According to r2SCAN ΔSCF on r2SCAN+rVV10 geometries, a surface Zn atom (bonded to 4 O; 1.3 Å below the adsorbate-free surface's top heavy atom; one of 3 alike) beside intact adsorbed Mo(CO)6 on hydroxyl-terminated wurtzite ZnO(0001) with bridging OH at a surface density of 5.6 nm⁻² (coverage = 0.92/nm2) (remark: its lab check passed, but had no case like this; the slab has an unscreened polarization field; a bond of the surface opens) has a final-state contribution to the Zn 2p3/2 core-level shift relative to the substrate peak of 0.26 eV.